Simulation summary

Formula  Symmetry  Functional  Remark  Enthalpy of formation [eV/atom]  measured
barium titanium niobium oxide Ba₂TiNbO₆  #123  DFT-LDA  doubtful: it includes the strain energy of another functional's geometry  -3.4  -
EuCu3Si7  R-3c  PBE+U  -  0.0  -
zinc-blende tin carbide  #216  PET-OMAD-S (machine-learned potential)  -  0.8  -
TiTaNb₂Ru₈ intermetallic  #160  r2SCAN meta-GGA  -  -0.1  -
zirconium niobium nitride Zr₇NbN₈  #12  DFT (PBE)  doubtful: it includes the strain energy of another functional's geometry  -1.6  -
calcium zinc oxide CaZn₃O₄  #6  DFT (PBEsol)  doubtful: it includes the strain energy of another functional's geometry  -1.8  -
rubidium cobalt gold carbide Rb₄CoAuC₄  #164  optB88-vdW  -  0.1  -
hafnium zirconium nitride Hf₃Zr₂N₅  #12  DFT (PBEsol)  doubtful: it includes the strain energy of another functional's geometry  -2.0  -
YAl2  Fd-3m  rSCAN  doubtful: it includes the strain energy of another functional's geometry  -0.6  formation enthalpy = -151 kJ/mol, or -0.523 eV/atom (298 K)
potassium germanium iodide  #221  r2SCAN meta-GGA  -  -1.0  -
HgZnSTe  P-4m2  DFT (PBE)  -  -0.3  -
CdZn₅S₃Se₃  #156  DFT (PBE)  -  -0.7  -